* trigonal SnNi2S3 (P-3m1, #164): DFT (PBEsol) cell volume per atom 16 Å^3/atom